Computed values

PBEsol run on Ni6AgCu [P-1] (remark: doubtful: it relaxed to a cell whose proportions differ from the given one's by over 8%) finished: density of electronic states g(E) within roughly 0.4 eV on either side of the Fermi level = 1.362 states/eV per atom, spin polarisation in the vicinity of the Fermi level = -55.23 %, maximum spin magnetic moment on a single atom = 0.558 μ_B
r2SCAN run on Fe2 O5 Ti1 [C2/c], manganese substitutional on iron, 1 in 8 finished: total spin moment ms of the cell = 1 μ_B, maximum spin magnetic moment on a single atom = 3.854 μ_B
r2SCAN+SOC run on In2 Mo1 Pt9 [P4/mmm], zinc substitutional on platinum (site 3 of 4), 1 in 18 finished: density of electronic states g(E) within roughly 0.4 eV on either side of the Fermi level = 0.545 states/eV per atom
HSE06 run on Al1 Cr1 Cu1 [P4/nmm], (110) slab, 8.3 Å film (remark: doubtful: it includes the strain energy of another functional's geometry) finished: specific surface energy = 1.96 J m-2
r2SCAN+D3(BJ)-ATM+SOC run on In5 Rh2 Zn1 [P42/m], neutral indium on the zinc site, 32-atom cell, from the pure elements (remark: doubtful: it includes the strain energy of another functional's geometry) finished: ΔEf = -0.05 eV
HSE06 run on Fe4 Rh1 Zr5 [P4/mmm], (110) slab, 4.5 Å film finished: net magnetization = 0.45 μB/atom
HSEsol run on Cu1 Ru3 Ta2 Ti2 [R3m], silver substitutional on copper, 1 in 4 finished: density of electronic states g(E) within roughly 0.4 eV on either side of the Fermi level = 0.380 states/eV per atom
LDA run on Ca1 Rh1 Sn2 [Cmcm], (001) slab, 14.9 Å film (remark: doubtful) finished: density of electronic states g(E) within roughly 0.2 eV on either side of the Fermi level = 0.457 states/eV per atom
HSE06 run on Ir5 Mo2 Pt1 [Amm2], neutral vacancy on the molybdenum sublattice (site 1 of 2), 32-atom cell finished: density of electronic states g(E) within roughly 0.4 eV on either side of the Fermi level = 0.491 states/eV per atom
PBEsol run on WMo8 [I4/mmm], (100) surface, 9.4 Å film finished: WF = 3.98 eV
WC run on L10 VRh, (110) slab, 21.0 Å film (remark: doubtful: it includes the strain energy of another functional's geometry) finished: specific surface energy = 2.85 J m-2
LDA run on Ir7 Si6 Ti4 [Im-3m] finished: density of electronic states g(E) within roughly 0.4 eV on either side of the Fermi level = 0.688 states/eV per atom